Computed values

Q: What does HSE06 give for Cu2CdSiSe4 (Pmn21)?
A: The κph at 300 K along the most thermally conductive direction, from the BTE at the HSE06 level is 3.28 W m⁻¹ K⁻¹.

Task: estimate the HSE06 result for cubic perovskite strontium germanate.
Answer: κph at 300 K along the most thermally conductive direction, from the BTE at the HSE06 level 8.69 W m⁻¹ K⁻¹